Crystal; Space group; Case; Method; Remark; Result
MgZn3Te2SSe; Amm2; -; r²SCAN; -; "density 4.739 g/cm³; mean distance to the nearest neighbour 2.485 Å; lattice constant a 4.200 Å; lattice constant b 8.311 Å; lattice constant c 11.78 Å; mean distance from S to its 4 nearest neighbours 2.426 Å"
Cl4 F4 K1 Rb3; Amm2, orthorhombic; +5.4% shear strain between [001] and [100]; vdW-DF-C09; -; calculated band gap 2.7 eV
Al1 Ca6 O2 Pb1; Fm3̄m, cubic; -; r²SCAN; -; volume 23 Å³ per atom
Ga2SbS4; I4/m; +2.4% biaxial strain in the (001) plane; MACE-MPA-0 (machine-learned potential); without LO-TO splitting; highest zone-center phonon frequency 364 cm⁻¹